DFT results

baddeleyite-type hafnium oxide, Zr_Hf–H_i pair, charge 0, spin 1/2, about C1 symmetry, nucleus: Hf with 7 O at 2.06 to 2.25 Å, 3.23 Å from the atom with the most spin by DD-PBE0 on HSE06 geometries (remark: this charge is never the stable one) → net spin on the atom (in its Voronoi cell) 0.089 electrons
4H-silicon carbide, Cl_C–N_C pair, 4H polytype, charge -1, spin 1/2, on the hexagonal site of C and the hexagonal site of C, about C1 symmetry, nucleus: Si with 4 C at 1.88 to 1.90 Å, 2.68 Å from the atom with the most spin by PBEsol on HSE06 geometries → net spin on the atom (in its Voronoi cell) 0.055 electrons
m-zirconia, N_O–Sc_Zr pair, charge -1, spin 1/2, on the O site with 4 Zr at a mean 2.21 Å, about C1 symmetry, nucleus: Sc with 6 O at 2.03 to 2.26 Å and 1 N at 2.56 Å, part of the defect, 2.56 Å from the atom with the most spin by DD-PBE0 on HSE06 geometries (remark: this charge is never the stable one) → net spin on the atom (in its Voronoi cell) 0.022 electrons
aluminum nitride, Y_Al–Zr_Al pair, charge -1, spin 1, about Cs symmetry, nucleus: Zr with 5 N at 2.10 to 2.79 Å, part of the defect and with the most spin by DD-PBE0 on HSE06 geometries (remark: sensitive to the k-mesh) → net spin on the atom (in its Voronoi cell) 0.905 electrons
ordered Hf0.5Zr0.5O2 [Pc], Al_Hf–La_Hf pair, polar orthorhombic phase, Hf and Zr in alternate (001) planes, charge -1, spin 1/2, about C1 symmetry, nucleus: Hf with 7 O at 2.08 to 2.20 Å, 3.55 Å from the atom with the most spin by r2SCAN on HSE06 geometries (remark: this charge is never the stable one) → net spin on the atom (in its Voronoi cell) -0.002 electrons